DFT results

DFT-r2SCAN gives the (001) surface of Nb2Hf3C3N2 (space group #139) (11.3 Å film) a work function of 3.51 eV.

DFT-r2SCAN predicts that the (001) surface of ZnZr2C (space group #63) (9.1 Å film) has a work function of 3.84 eV.

HSE03 predicts that a (10-10) film of ScRuIn (about 11 Å thick (on the ordered crystal's own axes), with Cd for the outermost In) has a work function of 3.98 eV.

DFT-HSE06 gives the (110) surface of Zr5Se4 (space group I4/m) (21.9 Å film) a work function of 3.44 eV.

WC gives the (110) surface of Co5Rh4 (space group #139) (10.8 Å film) a work function of 4.73 eV.

DFT-r2SCAN predicts that the (001) surface of NiHf2Ge2 (space group #12) (8.5 Å film) has a work function of 3.91 eV.

HSE12 gives the (110) surface of C54 titanium digermanide (space group #70) (6.5 Å film) a work function of 4.66 eV.

DFT-r2SCAN predicts that the (11-20) surface of InAuZr (space group #194) (9.6 Å film) has a work function of 4.26 eV.